Calculated properties

[DFT (r2SCAN)] NiCu2SiS3Te (space group Cm, monoclinic) (remark: without LO-TO splitting): highest-frequency Γ mode without LO–TO splitting = 484 cm-1